DFT results

Fe2Co2PtNi(10-10) slab (space group P-3m1), 14.0 Å film by BEEF-vdW => electronic density of states near the Fermi level (within about 0.2 eV) 0.739 states/eV per atom, degree of spin polarisation around EF -59.43 %, maximum local spin moment 2.946 μ_B
Mo2Fe (space group Fmmm) by r²SCAN (remark: doubtful: the cells may differ in a second way, such as a distortion that only some of them made, so their differences needn't come from the stated change) => electronic density of states near the Fermi level (within about 0.4 eV) 0.967 states/eV per atom
Co4Cu7Al (space group Cm), neutral cobalt vacancy (V_{Co}) (next to 1 Al, 4 Co and 7 Cu), 36-atom cell, from the pure elements by PET-OMat-S (machine-learned potential) => defect formation energy 1.07 eV
CeRu4Sn6(001) slab (space group I-42m), 4.9 Å film by PBEsol => specific surface energy 1.58 J m-2
RbAg3Se2 (space group C2/m) by HSE06 => computed electronic band gap 0.84 eV
bromide of Millon's base (Hg2NBr), substitutional sulfur impurity at the bromine site (S_{Br}) (11-fold site), 1 in 8 by r²SCAN => net μ_spin per cell 1 μ_B, maximum local spin moment 0.791 μ_B
Al6P4AsSb (space group Pm), neutral arsenic vacancy (V_{As}), 48-atom cell by SCAN+rVV10 => net μ_spin per cell 1 μ_B, maximum local spin moment 0.132 μ_B
Fe4ZnGa(110) slab (space group C2/m), 10.5 Å film by HISS => total magnetic moment per atom 1.89 μB per atom
MoVSeTe3 (space group C2/m), sheet, 2 layers by PBEsol+DMFT => max. long-lived d moment (PM state) 0.522 μ_B, largest instantaneous d-shell magnetic moment 1.942 μ_B, quasiparticle mass enhancement 1.382
Mg5Zn (space group Pmmm), substitutional aluminum impurity at the zinc site (Al_{Zn}), 1 in 12 by r²SCAN => substitution energy 0.30 eV
CsBC2F8(010) slab (space group P21/m), 11.3 Å film by N12 (remark: doubtful: it includes the strain energy of another functional's geometry) => specific surface energy 0.03 J m-2
BaPbTaNbO6 (space group I4/mmm) by LAK (remark: doubtful: it includes the strain energy of another functional's geometry) => formation energy per atom -2.70 eV/atom